* Si2N2O in Cmc21, N on O's site next to N on O's site, charge 0: DFT (r2SCAN) (remark: such values missed their lab check) defect-induced change in the 1s binding energy of one nitrogen atom 0.2 Å from the center of the defect (initial-state model, relative to the perfect crystal) 0.86 eV, defect-induced change in the 1s binding energy of one nitrogen atom 1.4 Å from the center of the defect (initial-state model, relative to the perfect crystal) 1.04 eV, initial-state chemical shift of the N 1s binding energy with respect to the defect-free host, averaged over 2 atoms located 2.5 Å from the center of the defect -0.62 eV, initial-state chemical shift of the N 1s binding energy with respect to the defect-free host, averaged over 2 atoms located 2.8 Å from the center of the defect -0.17 eV, initial-state chemical shift of the N 1s binding energy with respect to the defect-free host, averaged over 2 atoms located 3.2 Å from the center of the defect 0.26 eV, initial-state chemical shift of the N 1s binding energy with respect to the defect-free host, averaged over 2 atoms located 3.7 Å from the center of the defect -0.02 eV
* β-trisilicon tetranitride in P6₃/m, C-O pair (C_Si–Oᵢ), charge -2: DFT (r2SCAN) (remark: such values missed their lab check) defect-induced change in the 1s binding energy of one nitrogen atom 2.8 Å from the center of the defect (initial-state model, relative to the perfect crystal) -1.20 eV, defect-induced change in the 2p binding energy of one silicon atom 2.9 Å from the center of the defect (initial-state model, relative to the perfect crystal) -1.85 eV, defect-induced change in the 2p binding energy of one silicon atom 3.0 Å from the center of the defect (initial-state model, relative to the perfect crystal) -0.49 eV, defect-induced change in the 1s binding energy of one nitrogen atom 3.1 Å from the center of the defect (initial-state model, relative to the perfect crystal) -3.39 eV, defect-induced change in the 2p binding energy of one silicon atom 3.2 Å from the center of the defect (initial-state model, relative to the perfect crystal) -1.83 eV, defect-induced change in the 1s binding energy of one nitrogen atom 3.3 Å from the center of the defect (initial-state model, relative to the perfect crystal) -0.78 eV
* wurtzite GaN in P63mc, B on Ga's site next to interstitial N, charge -1: DFT (r2SCAN) (remark: such values missed their lab check) defect-induced change in the 1s binding energy of one nitrogen atom 0.7 Å from the center of the defect (initial-state model, relative to the perfect crystal) -1.47 eV, defect-induced change in the 1s binding energy of one nitrogen atom 1.8 Å from the center of the defect (initial-state model, relative to the perfect crystal) -0.95 eV, defect-induced change in the 1s binding energy of one nitrogen atom 2.0 Å from the center of the defect (initial-state model, relative to the perfect crystal) -0.16 eV, initial-state chemical shift of the N 1s binding energy with respect to the defect-free host, averaged over 2 atoms located 2.1 Å from the center of the defect -0.30 eV, initial-state chemical shift of the N 1s binding energy with respect to the defect-free host, averaged over 2 atoms located 3.3 Å from the center of the defect -0.63 eV
* aluminium nitride, N vacancy (VN), charge -1: DFT (r2SCAN) (remark: such values missed their lab check; the ground state's spin is unsure) defect-induced change in the 1s binding energy of one nitrogen atom 3.3 Å from the center of the defect (initial-state model, relative to the perfect crystal) -0.81 eV